DFT results

compound & symmetry & method & superconducting T$_{c}$ for a Coulomb pseudopotential of 0.10 [K] & superconducting T$_{c}$ for a Coulomb pseudopotential of 0.16 [K] \\
\hline
Ba$_{4}$Nb$_{14}$O$_{23}$ & Cmmm & PBEsol & 0.30 & 0.00 \\
tetragonal SnP & - & PBEsol + SOC & 0.34 & 0.00 \\
Hf$_{5}$Si$_{3}$ & P6$_{3}$/mcm & r2SCAN & 0.00 & 0.00 \\
LaIrAs & I41md & r2SCAN & 5.0 & 2.9 \\